Simulation summary

Compound & Space group & Case & Functional & Theoretical E_gap [eV] \\
\hline
trigonal ordered MgS0.5Se0.25Te0.25 & P3m1 & +1% biaxial strain parallel to (0001) & HSE06@PBE & 2.31 \\
monoclinic FeHgO & C2/m & spin-restricted & vdW-DF-C09 & 0.00 \\